Calculated properties

| Compound | Case | Theory | Remark | Result |
|---|---|---|---|---|
| a-SiO₂ with an OH site density of 4.1 sites/nm² | reaction O-[C3H9Si]* + HfCp(NMe2)3 → O-Hf(C5H5)(NMe2)2* + [C3H9Si]NMe2 (HfCp(NMe2)3 = (cyclopentadienyl)tris(dimethylamido)hafnium) at a full inhibitor layer of (dimethylamino)trimethylsilane (bound by SiMe3(NMe2) + H* → SiC3H9* + C2H7N; 2.8 per nm²), A = 1.45 nm², P = 10 Pa | transition-state theory on rev-vdW-DF2//r2SCAN+rVV10 | not checked against measurements; an unconfirmed saddle; one patch of a glass that a learned potential made; the slab has a lower form; with estimated vibrations | common logarithm of the net per-site reaction rate in s⁻¹ at 150 °C, competition from other reactions ignored -33.9; common logarithm of the net per-site reaction rate in s⁻¹ at 250 °C, competition from other reactions ignored -28.4; common logarithm of the net per-site reaction rate in s⁻¹ at 350 °C, competition from other reactions ignored -24.6 |
| a-Si₃N₄ with 4.3 NH₂/nm² and 4.3 NH/nm² | reaction NH2* + BuCCH → C6H9* + NH3 (BuCCH = 1-hexyne), A = 1.16 nm², P = 10 Pa | transition-state theory on r2SCAN+rVV10 | this method missed its lab check on sticking probabilities; its edge-sharing tetrahedra may be unusually reactive; one patch of a glass that a learned potential made; the slab has a lower form; with estimated vibrations | common logarithm of the net per-site reaction rate in s⁻¹ at 150 °C, competition from other reactions ignored -16.0; common logarithm of the net per-site reaction rate in s⁻¹ at 250 °C, competition from other reactions ignored -13.1; common logarithm of the net per-site reaction rate in s⁻¹ at 350 °C, competition from other reactions ignored -11.2; common logarithm of the net per-site reaction rate in s⁻¹ at 450 °C, competition from other reactions ignored -9.7 |